VAlMgS₄ (space group Imma); r²SCAN; energy of formation -1.34 eV per atom
Ba2Sr3In4 (space group P-3m1); r²SCAN; mean Bader basin volume (Ba) 33.0 Å³; mean Bader basin volume (Sr) 24.7 Å³; mean Bader basin volume (In) 50.9 Å³
VYSeS₃ (space group P-1); r²SCAN+rVV10; hole mass (at 12° from b) 0.98 m_e; hole mass (at 16° from [10−1]) 2.8 m_e; hole mass (at 17° from [101]) 5.2 m_e
FeGdBa₂O₆ (space group Fm-3m); r²SCAN+U; quadrupole coupling size (Gd) 9.83 MHz; highest NQR line (Gd) 4.92 MHz; field gradient Vzz (Fe) -0.33 ×10²¹ V/m²; field gradient's asymmetry (Fe) 0.00; field gradient Vzz (O) 9.83 ×10²¹ V/m²; field gradient's asymmetry (O) 0.01
TiNiCu2 (space group F-43m); r²SCAN; mean Bader charge (Ti) 1.45 e; mean Bader charge (Ni) -0.67 e; mean Bader charge (Cu) -0.39 e
Rh₂BaP₂ (space group C2/c); r²SCAN; reflectance (450 nm) 41 %; reflectance (550 nm) 45 %; reflectance (633 nm) 48 %; reflectance (650 nm) 49 %
SrPd2Al2 (space group I4/mmm); r²SCAN; field gradient Vzz (Sr) 3.67 ×10²¹ V/m²; field gradient's asymmetry (Sr) 0.00; quadrupole coupling size (Sr) 27.1 MHz; highest NQR line (Sr) 4.51 MHz; field gradient Vzz (Pd) -2.83 ×10²¹ V/m²; field gradient's asymmetry (Pd) 0.00
ZrBeTe (space group Cmmm); r²SCAN+rVV10; absorption of a small sphere in water (400 to 700 nm) 13 μm²/μm³; absorption of a small sphere in water (700 to 1350 nm) 7.6 μm²/μm³
Zr3Rh2Sn3 (space group P-62m); r²SCAN; plasma frequency 3.28 eV; rms Fermi velocity 3.78 ×10⁵ m/s; resistivity times mean free path 18.9 ×10⁻¹⁶ Ω m²; lowest plasma frequency 2.79 eV; highest plasma frequency 4.09 eV; resistivity times mean free path along best axis 12.7 ×10⁻¹⁶ Ω m²
Ru₅NbTi₄ (space group P4/mmm); r²SCAN; bulk modulus 235 GPa
CuNi₃ (space group Cmmm); r²SCAN; resistivity times mean free path along worst axis 8.11 ×10⁻¹⁶ Ω m²; spin polarisation of current 29 %
SnZnSi₄O₁₀ (space group P4/ncc); r²SCAN; calculated band gap 3.36 eV
Al₁₄ZnSi (space group Amm2); r²SCAN; electrons per atom (filled shells, Zn 3d) 9.9; band centre from the Fermi level (filled shells, Zn 3d) -7.97 eV; electrons per atom (filled shells, Al 3p) 2.1; band centre from the Fermi level (filled shells, Al 3p) -4.66 eV; electrons per atom (filled shells, Si 3p) 2.8; band centre from the Fermi level (filled shells, Si 3p) -4.27 eV
C₁₈H₃₂CuN₂O₈P₂ (space group P-1); r²SCAN+rVV10; bulk modulus 21 GPa
Zn₂NiSr (space group Cmcm); r²SCAN; electrons per atom (filled shells, Ni 3d) 9.2; band centre from the Fermi level (filled shells, Ni 3d) -1.62 eV; electrons per atom (filled shells, Zn 3d) 10; band centre from the Fermi level (filled shells, Zn 3d) -7.34 eV
NpSr₂Cs₂O₆ (space group C2/m); r²SCAN; energy above hull 21 meV/atom; cohesive energy 5.18 eV/atom; density 5.46 g/cm³; formation energy with spin-orbit coupling -2.813 eV/atom